Calculated properties

Task: estimate the HSE06 (partly with r²SCAN force constants) + T-matrix and Boltzmann transport result for the C_Al defect in alpha-Al₂O₃ in R3̄c (q = -1, without phonon-carrier scattering, orientational average) (remark: the same calculation in r2SCAN missed its lab check on dopants that give free carriers; the defect's scattering is probably a little low).
Answer: threshold defect concentration (lowering the lattice thermal conductivity at 300 K by 10%) 2.9e+19 cm⁻³ and threshold defect concentration (lowering the lattice thermal conductivity at 300 K by 50%) 4.9e+20 cm⁻³